Calculations on a (111) film of Pd2Ni6N (about 8 Å thick (on the ordered crystal's own axes)) with PBEsol yield an electronic DOS in a window of about ±0.2 eV centered on the Fermi energy of 1.431 states/eV per atom.

With LDA, we obtain for Ga3Ge2NiSc3 (10-10) (P-62m) (t_film = 11.4 Å) an electronic DOS in a window of about ±0.2 eV centered on the Fermi energy of 0.351 states/eV per atom.

Calculations on CoFe2Ni3 (11-20) (P-3m1) (t_film = 6.2 Å) with PBEsol yield an electronic DOS in a window of about ±0.2 eV centered on the Fermi energy of 1.097 states/eV per atom, a spin polarization around the Fermi energy of -70.98 % and a largest atomic spin magnetic moment of 2.973 μB.

With r2SCAN, we obtain for Ta2NbMo5 (I4/mmm) an electronic DOS in a window of about ±0.2 eV centered on the Fermi energy of 0.510 states/eV per atom.

Calculations on Mg2Tl (10-10) (P-62m) (t_film = 14.1 Å) with r2SCAN (remark: doubtful) yield an electronic DOS in a window of about ±0.2 eV centered on the Fermi energy of 0.297 states/eV per atom.

With v2-sregTM, we obtain for GdIr2Si2 (I4/mmm) (remark: not the ground state) an electronic DOS in a window of about ±0.2 eV centered on the Fermi energy of 0.336 states/eV per atom, a spin polarization around the Fermi energy of 2.36 % and a largest atomic spin magnetic moment of 6.824 μB.

With r2SCAN, we obtain for AuGa3Sc4 (110) (P4/mmm) (t_film = 7.1 Å) (remark: doubtful) an electronic DOS in a window of about ±0.2 eV centered on the Fermi energy of 0.856 states/eV per atom.

With HSE06, we obtain for CHf2Sb (11-20) (R-3m) (t_film = 10.1 Å) an electronic DOS in a window of about ±0.2 eV centered on the Fermi energy of 0.404 states/eV per atom.

With PBEsol, we obtain for a (10-10) film of Mg2Eu (about 11 Å thick) (remark: doubtful) an electronic DOS in a window of about ±0.2 eV centered on the Fermi energy of 1.112 states/eV per atom.

Calculations on Pt5Ti3 (110) (P4/mmm) (t_film = 4.7 Å) with PBEsol yield an electronic DOS in a window of about ±0.2 eV centered on the Fermi energy of 0.857 states/eV per atom.

With LDA, we obtain for Ga2Mo2Ti (100) (P4/mbm) (t_film = 13.3 Å) an electronic DOS in a window of about ±0.2 eV centered on the Fermi energy of 0.734 states/eV per atom.

With LDA, we obtain for Al3Ge2Mg3Pd (P-62m) an electronic DOS in a window of about ±0.2 eV centered on the Fermi energy of 0.195 states/eV per atom.

With r2SCAN+SOC, we obtain for AuNbRh (110) (I4mm) (t_film = 7.1 Å) an electronic DOS in a window of about ±0.2 eV centered on the Fermi energy of 0.715 states/eV per atom.

With r2SCAN, we obtain for Al3NbRu6Ti2 (10-10) (P-3m1) (t_film = 3.7 Å) an electronic DOS in a window of about ±0.2 eV centered on the Fermi energy of 0.836 states/eV per atom.

With PBEsol, we obtain for the (10-10) facet of dihafnium selenide (Hf2Se) (P6_3/mmc) (t_film = 11.8 Å) an electronic DOS in a window of about ±0.2 eV centered on the Fermi energy of 0.788 states/eV per atom.

With HSE06, we obtain for ordered Mg2In2.5Ga0.5 (101) (P4/mmm) (t_film = 12.8 Å) (remark: doubtful: the cells may differ in a second way, such as a distortion that only some of them made, so their differences needn't come from the stated change) an electronic DOS in a window of about ±0.2 eV centered on the Fermi energy of 0.381 states/eV per atom.

Calculations on the (100) surface of ZrTaSi (P4/nmm) (3.8 Å film) with optB88-vdW yield an electronic DOS in a window of about ±0.2 eV centered on the Fermi energy of 1.147 states/eV per atom.

With r2SCAN, we obtain for Hf2RhRu (P4/mmm) an electronic DOS in a window of about ±0.2 eV centered on the Fermi energy of 0.616 states/eV per atom and an avg. Fermi velocity vF of 4.485 10⁵ m/s.

Calculations on the (101) surface of L10 AuCu (P4/mmm) (19.9 Å film) with r2SCAN+SOC yield an electronic DOS in a window of about ±0.2 eV centered on the Fermi energy of 0.281 states/eV per atom.

With HISS, we obtain for Al4Co2NbRu3 (P4mm) an electronic DOS in a window of about ±0.2 eV centered on the Fermi energy of 0.263 states/eV per atom.

Calculations on Hf2NiZr (110) (P4/mmm) (t_film = 4.5 Å) with PBEsol yield an electronic DOS in a window of about ±0.2 eV centered on the Fermi energy of 1.088 states/eV per atom.

With BEEF-vdW, we obtain for BaInRh2 (P6_3/mmc) an electronic DOS in a window of about ±0.2 eV centered on the Fermi energy of 0.737 states/eV per atom.

With PBEsol, we obtain for GaMg4Zn (110) (P4/mmm) (t_film = 11.5 Å) (remark: doubtful) an electronic DOS in a window of about ±0.2 eV centered on the Fermi energy of 0.492 states/eV per atom.

Calculations on a thin (110)-oriented layer of InPdPtY (about 12 Å thick, with gallium in place of the outermost indium) with r2SCAN yield an electronic DOS in a window of about ±0.2 eV centered on the Fermi energy of 0.532 states/eV per atom.